Simulation summary

Crystal, Space group, System, measured, Theory, Remark, Result
Zn4S3Se, P-4m2, -, -, SG4, -, mean electronic relative permittivity 6.364; long-wavelength refractive index (mean over directions) 2.523; birefringence (extraordinary less ordinary index) -0.008
rhombohedral TiLa2BaO6, "R3, rhombohedral", -, -, PBEsol+U, -, mean electronic relative permittivity 4.821; long-wavelength refractive index (mean over directions) 2.196; birefringence (extraordinary less ordinary index) -0.091
ZnSe, R3m, -, "ZnSe (phase not stated): electronic permittivity 5.9 (optical dielectric constant), refractive index 2.39 (single crystal, at 10600 nm, cubic)", PBEsol, doubtful, mean electronic relative permittivity 7.342; long-wavelength refractive index (mean over directions) 2.710
triclinic ordered Hf0.25Zr0.75O2, "P1, triclinic", -, -, r2SCAN, -, mean electronic relative permittivity 4.955; long-wavelength refractive index (mean over directions) 2.226
monoclinic AgLiCsCl2I, "P21, monoclinic", -, -, r2SCAN, -, mean electronic relative permittivity 2.910; long-wavelength refractive index (mean over directions) 1.706
monoclinic CdCaH2O2F2, "Pm, monoclinic", -, -, r2SCAN, -, mean electronic relative permittivity 2.574; long-wavelength refractive index (mean over directions) 1.604
cubic AgBC4N4, "P-43m, cubic", -1% uniaxial deformation along [001], -, LDA, -, mean electronic relative permittivity 2.531; long-wavelength refractive index (mean over directions) 1.591; birefringence (extraordinary less ordinary index) -0.007
monoclinic ordered SrGaAlTe0.5S3.5, "Cm, monoclinic", -, -, r2SCAN, -, mean electronic relative permittivity 4.746; long-wavelength refractive index (mean over directions) 2.179